Calculated properties

| compound | symmetry | expt. | functional | density [g/cm³] | energy above competing phases [meV/atom] | cohesive energy [eV/atom] | states at Fermi level [per eV per atom] |
|---|---|---|---|---|---|---|---|
| BaGe2 | P6/mmm | BaGe2 (orthorhombic BaSi2 type, Pnma): density 5.14 g/cm³ | r2SCAN | 5.52 | 93 | 3.80 | 0.44 |